DFT results

orthorhombic Ge₂InNbO₆ [Amm2] / DFT-PBE / electron effective mass m* 0.83 m0
monoclinic WRu₃O₈ [C2/m], (010) plane strained biaxially by -4.5%, remaining dimensions unchanged / DFT-PBEsol (remark: doubtful: the cells may differ in a second way, such as a distortion that only some of them made, so their differences needn't come from the stated change) / mean nearest-neighbour distance 1.896 angstrom / shortest bond length from O to its first coordination sphere 1.882 angstrom / distance from oxygen to the furthest atom in its first coordination sphere 1.990 angstrom